otherwise clean Si(001)-2×1, strained by +3.0% in its plane, reaction Cl* + H* → HCl(g) (recombinative desorption) at neighbouring atoms of two dimers in one row (Si-Cl and Si-H), 2.51 nm² cell by HSE06-D3(BJ)//r²SCAN+rVV10 (remark: r2SCAN+rVV10 missed its lab check on barriers; a bare dimer is flat rather than buckled in some state; a lower path may exist; on this stretched face a flat dimer may be lower; the saddle may be that of another motion) => activation barrier 2.42 eV, reverse barrier (from the adsorbed products) 0.03 eV, overall barrier (largest rise from any state to a later one, desorption included) 2.81 eV
OH-covered a-SiO2 with 4.1 OH nm⁻², reaction O-H* + SiH3(NMe2) → O-SiH3* + HNMe2 (first ligand exchange), surface supercell of 1.45 nm² by ωB97M-V//r²SCAN+rVV10 (remark: r2SCAN+rVV10 missed its lab check on barriers; a lower path may exist; one patch of a glass that a learned potential made) => activation barrier (from the adsorbed state) 0.16 eV, transition-state energy (relative to the separated reactants) -0.63 eV, reverse barrier (from the adsorbed products) 0.63 eV, overall barrier (largest rise from any state to a later one, desorption included) 0.66 eV
NH2/NH-terminated amorphous Si3N4 (4.3 NH2/nm², 4.3 NH/nm²), reaction N-H* + Ge2H6 → N-GeH3* + GeH4, supercell area of 1.16 nm² by rev-vdW-DF2//r²SCAN+rVV10 (remark: r2SCAN+rVV10 missed its lab check on barriers; its edge-sharing tetrahedra may be unusually reactive; one patch of a glass that a learned potential made; the slab has a lower form) => activation barrier (from the adsorbed state) 1.38 eV, transition-state energy (relative to the separated reactants) 0.96 eV
2×1-reconstructed Si(001) with rebonded SB steps, otherwise H-terminated, reaction SiH2Cl2(g) → SiH2Cl* + Cl* (dissociative adsorption) at two neighbouring rebonded atoms at a step's foot (bare Ge and bare Ge), surface supercell of 4.73 nm² by rev-vdW-DF2//r²SCAN+rVV10 (remark: r2SCAN+rVV10 missed its lab check on barriers) => activation barrier (from the adsorbed state) 0.25 eV, transition-state energy (relative to the separated reactants) -0.36 eV, reverse barrier 1.44 eV